DFT results

crystal; method; remark; kex,down per path (T = 25 °C) [s⁻¹]
isolated Bi adatom at the A-type step (square microfacet) of Ti(0001); transition-state theory on PBEsol; "the same calculation in r2SCAN+rVV10 missed its lab check on barriers; the prefactor is assumed, and may be tenfold off"; 3.7e+10